formula  symmetry  case  method  remark  result
Si dangling bond (backed by one Ge, one O and one Si) with added OH near the interface of HfO2/SiO2 on Si0.75Ge0.25(001) strained to Si  -  0.6 Å into the Si0.75Ge0.25 from interface 1, the upper (001) face of Si0.75Ge0.25 against SiO2  HSE06  one site in one model; the site was built around H, so may be tight; a lower structure may be missing; not checked against measurements  free-radical OH binding energy (positive for binding), total charge 0 unchanged 4.81 eV; binding energy (positive if bound) relative to a free OH radical (Fermi level at the VBM of Si0.75Ge0.25) 4.54 eV; binding energy (positive if bound) relative to a free OH radical (Fermi level at mid-gap of Si0.75Ge0.25) 4.81 eV; binding energy (positive if bound) relative to a free OH radical (Fermi level at the CBM of Si0.75Ge0.25) 4.81 eV
non-crystalline In–Ga–Zn oxide with [In]:[Ga]:[Zn] = 2:1:2  -  O atom (bonded to 1 In, 1 Ga and 1 Zn; to 2 In, 1 Ga and 1 Zn without the defect; 2.99 Å from the defect) at an O vacancy (charge +2; the missing O was bonded to 2 Ga and 1 Zn; nearest metals Zn at 2.1 Å, Ga at 2.3 Å, Ga at 2.8 Å, Zn at 3.1 Å and In at 3.1 Å)  r2SCAN  not checked against measurements; a learned potential made the glass; without the cell's charged background, about 0.2 eV higher per unit of positive charge; with the core hole its sign may differ  ΔE_B(O 1s, initial state) with respect to the pristine-film O average -0.07 eV; ΔE_B(O 1s, initial state) with respect to the same site in the defect-free cell -0.08 eV
clean TiN(100)  -  WF6 adsorbed on a full inhibitor layer of acetylacetone (enol) (bound by Hacac → C5H7O2* + ½ H2; 3.4 per nm²), 1.78 nm² cell, gas at 10 Pa  transition-state theory on r²SCAN+rVV10  not checked against measurements; each molecule is taken to wait as the bound ion; its electronic state is in doubt; the adsorbed precursor is ionized, so this holds only at about one per cell; with estimated vibrations  lg θ_eq for molecular adsorption at 400 °C, with no reactions considered -2.8
Si DB backed by three C atoms near the 4H-SiC(0001)/Al2O3 interface  -  0.8 Å into the 4H-SiC from interface 1, the Si face, (0001), of 4H-SiC against Al2O3, total charge 0, reaction: Si• + HF → Si-F + H  r²SCAN + transition-state theory with a kT/h prefactor  one path at one site in one model; a route with other bond changes is lower; not checked against measurements  log10 k_f (k_f in s⁻¹, ZPE-corrected) at 125 °C 3.5; log10 k_f (k_f in s⁻¹, ZPE-corrected) at 400 °C 7.6; log10(k_rev/s⁻¹) with zero-point energy correction at 125 °C 3.2; log10(k_rev/s⁻¹) with zero-point energy correction at 400 °C 7.4
water attack on the SiN_x model cluster Si(NH2)3-NHSi(NH2)3 in the aqueous phase with rupture of the Si–N bond  -  3 further explicit waters, in pure water, associative path  PBE0-D3(BJ)/SMD//B3LYP-D4  this method missed its lab check; the change with temperature is unreliable; ωB97M-V's Si-N barriers are far below those from measured etch rates  per-bond log10 TST rate (rate in s⁻¹) in water alone at T = 80 °C 1.9; per-bond log10 TST rate (rate in s⁻¹) in water alone at T = 160 °C 2.2
half-reaction [WO(OH)2(H2O)3]⁺(aq) + H⁺(aq) + e⁻ → [W(OH)3(H2O)3]⁺(aq)  -  -  r²SCAN-D4/SMD//B3LYP-D4 with 12 explicit outer waters  the method's mean absolute error on like measurements is 0.30 V  standard potential E° vs. SHE -0.99 V
surface reaction SiF3N(CH3)2_ads → N(CH3)2_ads + SiF3_ads on NiSi2(111), Si termination  -  -  harmonic transition-state theory on rev-vdW-DF2  this method missed its lab check on barriers  log₁₀ of the forward rate constant k_f (s⁻¹) at 200 °C 3.4; log₁₀ of the forward rate constant k_f (s⁻¹) at 300 °C 4.6; log₁₀ of the forward rate constant k_f (s⁻¹) at 400 °C 5.5; log10 of the backward rate constant in site⁻¹ s⁻¹ at 300 °C and unit coverages 0.3; log10 of the probability of reaction per surface impingement from the gas at 300 °C -8.4
SnMe(NMe2)3 adsorbed on bare Cu(111)  -  coverage 0.67 per nm², intact  r²SCAN+rVV10  this method missed its lab check; at best metastable, as a reacted form is lower in r2SCAN+rVV10  electronic adsorption energy ΔE_ads, exothermic negative -2.52 eV
hydroxylated monoclinic HfO2(-111) surface (2.3 terminal OH/nm², 2.3 bridging OH/nm²)  -  Cl atom (bonded to Si; accepting an H bond from O) of intact adsorbed Si(nPr)Cl3, coverage 0.76 per nm²  HSE06 ΔSCF on r²SCAN+rVV10 geometries  not checked against measurements; at best metastable, as a reacted form is lower  core-level Cl 2p3/2 binding-energy shift (relative to Cl bonded to Si in gaseous Si(nPr)Cl3) -2.10 eV
free-standing (101) slab of polar orthorhombic (Pca21) Hf0.5Zr0.5O2 with 8 cation layers  -  polar axis c, Hf and Zr in alternate planes, with 1 × (O²⁻ added on the positive face and O²⁻ taken off on the negative face) per 37 Å² cell  LDA on r²SCAN+rVV10 geometries  not checked against measurements  bulk energy difference ΔE, parent phase minus monoclinic (P21/c) phase 43.3 meV per cation
amorphous In-Ga oxide (In:Ga = 1:2)  -  H atom (neighbours Ga at 2.04 Å (which has 4 O); nearest O at 2.29 and 2.36 Å) with the most spin in its sphere at interstitial H (charge 0; as H on metal; nearest metals Ga at 2.0 Å, Ga at 2.7 Å, Ga at 2.8 Å, Ga at 3.0 Å and Ga at 3.1 Å)  LAK on r²SCAN geometries  a learned potential made the glass; this form is never the stable one in HSE06  local s spin magnetization inside the PAW sphere 0.335 electrons
the reaction CH3CH2CH2C* → CH3CH2CHC* + H* on Mo(110)  -  -  optB88-vdW//rev-vdW-DF2  not checked against measurements  reaction energy with each species adsorbed separately -0.15 eV
amorphous In-Ga-Zn oxide (In:Ga:Zn = 1:3:6)  -  Ga atom (with a share of the trapped electrons; neighbours O at 1.84, 1.85 and 2.02 Å; nearest metal Ga at 2.51 Å; 1.67 Å from the defect) at an O vacancy (charge 0; the missing O was bonded to 1 In, 2 Ga and 1 Zn; nearest metals Ga at 1.7 Å, Ga at 1.7 Å, Zn at 1.8 Å, In at 2.7 Å and Ga at 3.2 Å)  HSE06 on r²SCAN geometries  such values missed their lab check; a learned potential made the glass  ⁷¹Ga NMR quadrupolar coupling parameter C_Q 30.9 MHz; η_Q 0.25
clean Ru(0001) surface  -  (2,4-dimethylpentadienyl)(ethylcyclopentadienyl)ruthenium adsorbed on a full inhibitor layer of butanethiol (bound by BuSH → C4H9S* + ½ H2; 5.7 per nm²), 1.57 nm² cell  rev-vdW-DF2//r²SCAN+rVV10  not checked against measurements  molecular adsorption energy, E(surface + molecule) − E(surface) − E(molecule) -0.44 eV
GaN(0001), with NH2 on three in four of the top Ga atoms and NH3 on the rest  -  band of the torsion of NH2 bonded to Ga (the 3rd highest in wavenumber of 4 such; 3 modes per cell), 1.0 nm² cell  r²SCAN+rVV10  the slab has an unscreened polarization field  weight of the assigned motion in the band 70 %
elemental silicon  -  Ar_i center, neutral  r²SCAN + T-matrix  not checked against measurements  ν_res for phonon scattering 7.5 THz
low-density amorphous structure of InGaZnO4 at 4.75 grams per cubic centimetre  -  Zn atom (bonded to 4 O at 1.93 to 2.17 Å), defect-free, quenched sample 1  HSE06 on r²SCAN geometries  such values missed their lab check; a learned potential made the glass  C_Q (e²qQ/h) of ⁶⁷Zn 48.4 MHz
gas-phase dissociative ionization e⁻ + FeCpEt(CO) → FeCp(CO)⁺ + C2H5 + 2 e⁻  -  -  r²SCAN-D4//ωB97X-D3(BJ)  not checked against measurements; a ground state's spin is unsure  thermochemical threshold E_th(0 K) 9.35 eV
α-elemental tantalum  -  diffusion of tantalum-site tin via tantalum vacancies, path: the lowest for long-range travel  r2SCAN  -  migration energy 1.01 eV
the gas-phase dissociation TaF3Cl → TaF2Cl + F  -  -  B2GP-PLYP-D3(BJ)//ωB97X-D3(BJ)  not checked against measurements  D_0 5.76 eV
(0001)-oriented β-Si3N4 covered by NH2 and NH species at respective areal densities of 6.0 and 6.0 per nm²  -  etch step (*N)2(*NH)SiF + HF(g) → (*N)2SiF2···*NH2 (HF adding across the Si-N back bond (to *NH); biaxially strained by -2%), 1.44 nm² cell  rev-vdW-DF2//r²SCAN+rVV10  not checked against measurements  adsorption energy ΔE_ads of the unreacted species (more negative = more strongly bound) -0.47 eV; ΔE (separated reactants → product) 0.22 eV
Al2O3 glass  -  reaction Al-O + H2 → Al-H + H-O of one molecule with one Al-O bond, at one 1.79 Å bond picked as typical, with the attacked Al bonded to 5 O, and the leaving O to 3 Al at angles of 121° and 129° to the bond  r²SCAN+rVV10  barely checked against measurements; a learned potential made the glass; probably about 0.2 eV too low, to judge by coupled cluster on molecules; the search is unsure in glasses with a metal; the attacked bond doesn't fully break; a higher saddle may lie on the way  ΔE‡ (relative to the separated gas molecule and glass) 2.66 eV
germanium  P6_3/mmc  substitutional In on the Ge site at the I3 (T2) (0001) stacking fault, charge -1, relative to its site in the bulk  r²SCAN (VASP)  not checked against measurements  relative energy of the site with local hexagonal stacking at a distance of 1.2 Å from the middle of the fault 0.004 eV; site energy at 2.1 Å from the fault center (cubic stacking) 0.029 eV; site energy at 4.5 Å from the fault center (cubic stacking) 0.031 eV; relative energy of the site with local hexagonal stacking at a distance of 5.3 Å from the middle of the fault 0.006 eV; relative energy of the site with local hexagonal stacking at a distance of 11.1 Å from the middle of the fault -0.003 eV
alpha-quartz silicon(IV) oxide  P3_221  V_O-H_i pair, charge +1, C1 symmetry  RPBE at r²SCAN's lattice  further local modes may be missing  length of the defect's H-Si bond 1.468 Å
the asymmetric 33.3° tilt grain boundary about [111], (-1 7 -6)/(-2 3 -1) in fcc Ir  -  -  RPBE  not checked against measurements  grain boundary energy per unit area 1.76 J m⁻²
aqueous equilibrium [SbCl(OH)2] + Cl⁻ + H⁺ ⇌ [SbCl2(OH)(H2O)]  -  -  ωB97M-V/SMD//B3LYP-D4 with 12 explicit outer waters  not checked against measurements, and ωB97M-V/SMD's mean absolute error on binding constants is 1.8 log units  log_10 K (25 °C) 0.8; ΔG° of reaction at 25 °C -4.4 kJ/mol
gas-phase ion-pair formation e⁻ + AlH2Ph → AlH2⁺ + Ph⁻ + e⁻  -  -  ωB97M-V//ωB97X-D3(BJ)  not checked against measurements  thermochemical threshold E_th(0 K) 9.90 eV
dissociation of gaseous SiF2(OH) into SiF2 and OH  -  -  ωB97M-V//ωB97X-D3(BJ)  not checked against measurements  D_0 3.20 eV
SiClF3 on Ni/Si-terminated NiSi(111)  -  -  optB88-vdW//rev-vdW-DF2  the same calculation in rev-vdW-DF2 missed its lab check  adsorbate binding energy (negative = attractive) -0.37 eV; formation energy with HF(g), SiH4(g), HCl(g) and H2(g) as reference species -5.19 eV
ruthenium monoaluminide  Pm-3m  W_Ru center, rich limits set by the pure elements or spontaneous vacancies, ignoring other compounds  PBEsol on r²SCAN geometries  not checked against measurements  solution energy of W under Ru-rich conditions, relative to bulk W 1.45 eV; solution energy of W under Al-rich conditions, relative to bulk W 0.20 eV
W(CH3)Cl5 adsorbed on W(110)  -  -  RPBE//rev-vdW-DF2  the same calculation in rev-vdW-DF2 missed its lab check; some starts fell apart, so it may be short-lived  formation energy (reference phases: W(s), CH4(g), HCl(g), H2(g)) -0.81 eV
Ti2CN  I4_1/amd  neutral V_Ti center, an ordered alloy  PBEsol on r²SCAN geometries  not checked against measurements  formation energy relative to bulk Ti 6.03 eV